compound	space group	case	functional	remark	result
GaAlSeS	P3m1, trigonal	-	r²SCAN and r²SCAN+rVV10	-	low-frequency dielectric constant 8
Ba3Sc2Ge4O14	C2	-	r²SCAN	signs depend on the cell's orientation	r41 Pockels coefficient -0.40 pm/V; r61 Pockels coefficient 0.40 pm/V
NdCuW2O8	P-1	-	r²SCAN	-	enthalpy of formation -2.4 eV atom⁻¹
Zn<sub>2</sub>Fe<sub>3</sub>RhO<sub>8</sub>	R-3m, rhombohedral	-	r²SCAN+U	-	ω<sub>max</sub> 657 cm^-1; average phonon frequency ⟨ω⟩ 359 cm^-1; Debye temperature θ<sub>D</sub> from the average phonon frequency 688 K; maximum phonon gap 0 cm^-1; zero-point vibrational energy 66.7 meV/atom; constant-volume specific heat (Cv, 298 K) 0.505 J/g·K
Cu<sub>2</sub>ZnIn<sub>2</sub>S<sub>5</sub>	Cm, monoclinic	-	r²SCAN	-	electronic contribution to the dielectric constant 8.13; ε<sub>ion</sub> 3.09; refraction index 2.85; linear birefringence 0.057; reflectance in the transparent region below the gap 0.231; optical polarizability 35.1 Å³ per formula unit
Gd<sub>2</sub>Si<sub>2</sub>O<sub>7</sub>	C2/m, monoclinic	-	r²SCAN	-	F<sub>vib</sub>(50 K) 81 meV/atom; F<sub>vib</sub>(100 K) 79 meV/atom; F<sub>vib</sub>(200 K) 70 meV/atom; F<sub>vib</sub>(298 K) 54 meV/atom; F<sub>vib</sub>(600 K) -27 meV/atom; F<sub>vib</sub>(1000 K) -187 meV/atom
KBaMnO<sub>4</sub>	Pnma, orthorhombic	-	r²SCAN+U	-	first moment of the normalized potassium partial phonon density of states 114 cm^-1; first moment of the normalized barium partial phonon density of states 101 cm^-1; first moment of the normalized manganese partial phonon density of states 366 cm^-1; first moment of the normalized oxygen partial phonon density of states 381 cm^-1
brownmillerite Ca<sub>2</sub>Cr<sub>2</sub>O<sub>5</sub>	-	at a temperature of 600 K	r²SCAN+U	-	median heat-carrier MFP 5.4 nm; median speed of heat-carrying phonons 3.4 km/s; median phonon lifetime (heat-carrying modes) 1.5 ps
SbO<sub>2</sub>F	C2/c, monoclinic	at a temperature of 300 K	r²SCAN	-	phonon thermal conductivity 20 W m⁻¹ K⁻¹; monoisotopic lattice thermal conductivity 20 W m⁻¹ K⁻¹; lattice thermal conductivity including grain-boundary scattering (100 nm grains) 12 W m⁻¹ K⁻¹; lattice heat diffusivity 8.1 mm²/s; isochoric volumetric heat capacity 2.51 MJ/(m³ K); heat-capacity-weighted phonon–phonon linewidth in per cent of frequency 1.4
Cs<sub>2</sub>CrF<sub>6</sub>	Fm-3m, cubic	-	HSE	-	electronic contribution to the dielectric constant 2.15; refraction index 1.47; linear birefringence 0.000; reflectance in the transparent region below the gap 0.036; optical polarizability 11.9 Å³ per formula unit
AgScSe<sub>2</sub>	P2<sub>1</sub>2<sub>1</sub>2<sub>1</sub>, orthorhombic	-	r²SCAN	-	dimensionless Fröhlich hole–LO-phonon coupling strength 0.99; Frohlich parameter (electron) 1.6
Zn<sub>2</sub>BeO<sub>3</sub>	Imm2, orthorhombic	-	r²SCAN	-	F<sub>vib</sub>(50 K) 76 meV/atom; F<sub>vib</sub>(100 K) 74 meV/atom; F<sub>vib</sub>(200 K) 67 meV/atom; F<sub>vib</sub>(298 K) 53 meV/atom; F<sub>vib</sub>(600 K) -25 meV/atom; F<sub>vib</sub>(1000 K) -181 meV/atom
Nb<sub>2</sub>PtSe<sub>2</sub>S<sub>4</sub>	C2/m, monoclinic	-	r²SCAN+rVV10	without LO-TO splitting	highest optical phonon frequency at Γ 392 cm^-1
Ba<sub>2</sub>HfMoO<sub>6</sub>	I4/mmm, tetragonal	-	r²SCAN+U	-	F<sub>vib</sub>(50 K) 54 meV/atom; F<sub>vib</sub>(100 K) 52 meV/atom; F<sub>vib</sub>(200 K) 40 meV/atom; F<sub>vib</sub>(298 K) 19 meV/atom; F<sub>vib</sub>(600 K) -83 meV/atom; F<sub>vib</sub>(1000 K) -274 meV/atom
SrSeO4	P21/c	-	r²SCAN	-	rms vibrational amplitude of Sr in the a direction at 298 K 0.098 angstrom; rms displacement of Sr along the b axis at 298 K 0.092 angstrom; rms vibrational amplitude of strontium in the c direction at 298 K 0.092 angstrom; rms vibrational amplitude of Se in the a direction at 298 K 0.083 angstrom; rms displacement of Se along the b axis at 298 K 0.083 angstrom; rms vibrational amplitude of selenium in the c direction at 298 K 0.083 angstrom
Cd<sub>2</sub>SnGeP<sub>4</sub>	I-4, tetragonal	at a temperature of 300 K	r²SCAN	-	grain-interior phonon thermal conductivity parallel to a at 100 nm grain size 4.7 W m⁻¹ K⁻¹; κ<sub>L</sub> ∥ b (within one 100 nm grain) 4.7 W m⁻¹ K⁻¹; κ<sub>L</sub> along c in a single 100 nm grain 4.1 W m⁻¹ K⁻¹